We ran DFT-PBEsol on AuNiO$_2$ [#115] and found that its density of states within about 0.2 eV of the Fermi energy is 0.652 states/eV per atom.
We ran DFT-PBE on Ta$_2$TiC$_3$ [#164] (remark: doubtful: the average over energy may be far from the value at the Fermi level itself, and can even change the other way) and found that its density of states within about 0.2 eV of the Fermi energy is 0.324 states/eV per atom.
When O6RuSnSr2 [I4/m, No. 87] (-0.5% axial strain in the [001] direction) is calculated with DFT-PBEsol, the density of states within about 0.2 eV of the Fermi energy is 0.483 states/eV per atom, the spin polarization ratio near the Fermi energy is -99.62 %, the largest local magnetic moment (spin contribution) is 1.044 μB, the strain energy per atom is 0.195 meV per atom and the applied uniaxial stress (σ > 0 for tension) is -1.230 GPa.
When Nb$_3$VCN$_3$ [#25] is calculated with optB88-vdW, the density of states within about 0.2 eV of the Fermi energy is 0.540 states/eV per atom.
When MnFeNi$_6$ [#123] is calculated with vdW-DF, the density of states within about 0.2 eV of the Fermi energy is 0.715 states/eV per atom, the spin polarization ratio near the Fermi energy is -38.76 % and the largest local magnetic moment (spin contribution) is 3.148 μB.
We ran DFT (LDA) on TiTaMo [#74] (+5.4% shear, axes [100] and [001]) and found that its density of states within about 0.2 eV of the Fermi energy is 0.829 states/eV per atom.
We ran r2SCAN+rVV10 on RuSi$_2$ [#225] and found that its density of states within about 0.2 eV of the Fermi energy is 0.683 states/eV per atom and its Fermi velocity averaged over the Fermi surface is 6.165 10⁵ m/s.
When V$_3$Pb [#223] (in the V$_3$Ge lattice) is calculated with DFT-PBEsol, the density of states within about 0.2 eV of the Fermi energy is 1.194 states/eV per atom.
When VTiSi$_2$ [#65] is calculated with MS2, the density of states within about 0.2 eV of the Fermi energy is 0.591 states/eV per atom and the Fermi velocity averaged over the Fermi surface is 3.665 10⁵ m/s.
When Hf$_3$Cu$_4$As$_2$ [#189] is calculated with LAK, the density of states within about 0.2 eV of the Fermi energy is 0.324 states/eV per atom.
We ran DFT-PBE on CdZnSi [#187] (under 8 GPa pressure) and found that its density of states within about 0.2 eV of the Fermi energy is 0.344 states/eV per atom.
We ran DFT-PBEsol on a sheet of GeBiGaTe4 and found that its density of states within about 0.2 eV of the Fermi energy is 0.365 states/eV per atom.